* rutile RuO2: RPBE//rev-vdW-DF2 (remark: not checked against measurements; open d shells are described poorly without a U) ΔH_f(298 K) from Ru(s) and O2(g, 1 bar), harmonic approximation -0.820 eV per atom
* CrB-type VB in Cmcm: rev-vdW-DF2 (remark: not checked against measurements) harmonic formation enthalpy at 298 K -0.857 eV per atom
* CuI in P63mc: r2SCAN+rVV10//rev-vdW-DF2 (remark: not checked against measurements) ΔH_f(298 K) from Cu(s) and I2(g, 1 bar), harmonic approximation -0.376 eV per atom
* marcasite-type RuP2 in Pnnm: optB88-vdW//rev-vdW-DF2 (remark: not checked against measurements) harmonic formation enthalpy at 298 K relative to solid Ru and black P -0.594 eV per atom